First-principles data

r2SCAN+U gives Th3UO8 (space group R-3m) (remark: the magnetic order is undecided) a largest atomic moment of 1.74 μB, a magnetisation of 0.13 T and a lead of parallel spins over the best other order of 0.0 meV per magnetic atom.
r2SCAN+rVV10 predicts that CoFe2Se4 (space group I-4) has a largest atomic moment of 3.49 μB and a magnetisation of 0.22 T.
r2SCAN gives GdRh5H4 (space group Cccm) a largest atomic moment of 6.95 μB, a magnetisation of 0.74 T, a size of the spin polarisation at Fermi level of 1 % and a lead of parallel spins over the best other order of 2 meV per magnetic atom.
r2SCAN+U gives CuMnF4 (space group I4/mcm) a largest atomic moment of 4.39 μB, a magnetisation of 0.69 T and a lead of parallel spins over the best other order of -33 meV per magnetic atom.